rev-vdW-DF2 gives Cu(acac)2 adsorbed on Al-terminated θ-CuAl2(001) precovered with 5.5 C2H5 per nm² (1.83 nm² cell, acac: acetylacetonate) (remark: the surface itself rearranges; it may split as it lands) a max. C-C bond length (adsorbate) of 1.51 Å, a longest Cu-O bond length in the adsorbate of 1.93 Å and a C–O bond distance in the adsorbate of 1.28 Å.
rev-vdW-DF2 predicts that CoCp(CO) adsorbed on Al/Co-terminated CoAl(110) has a max. C-C bond length (adsorbate) of 1.44 Å and a C–O bond distance in the adsorbate of 1.26 Å.